MS2 predicts that PdNi3Si2 in No. 99 has a V/N of 11.8 Å3/atom.

DFT-HSE06 predicts that CaPtAgGe2 in No. 119 has a V/N of 19.6 Å3/atom.

DFT-r2SCAN predicts that LiYTe2 in No. 164 has a V/N of 28.7 Å3/atom.

TM predicts that Hf2GeN in P63/mmc has a V/N of 14.9 Å3/atom.